| Compound | Case | Functional | Remark | Transition level above valence band of amorphous InGaZnO4 (-1/-2) [eV] |
|---|---|---|---|---|
| zinc substituting for silicon near the interface of amorphous SiO2 on amorphous InGaZnO4 | within a-SiO2, 2.1 Å beyond interface 2, first shell of 4 O | TASK | one site in one model; a metastable level in HSE06; includes a wider rearrangement of the stack; not converged with the cell's size; the same calculation in HSE06 missed its lab check | 0.58 |